Simulation summary

When thermal ALD of TiSi2 on Si-terminated C49-TiSi2(021) (axes a < c < b) from TiF4, then SiCl4, then H2 (doses: 10 Pa for 2 s then 100 Pa for 10 s then 100 Pa for 10 s, with 5 s purges) is calculated with a mean-field microkinetic model on r2SCAN+rVV10//rev-vdW-DF2 (worse than guessing on published processes) (remark: this model missed its lab check; some by-products' volatility is assumed; no growth of TiSi2, with solid TiF3 favoured; that may be false, as this functional puts deposition too far uphill), the net Si growth per cycle (100 °C) is 0.00 atoms/nm², the net Ti growth per cycle (100 °C) is 0.00 atoms/nm², the net Si growth per cycle (200 °C) is -0.011 atoms/nm² and the net Ti growth per cycle (200 °C) is -0.0051 atoms/nm².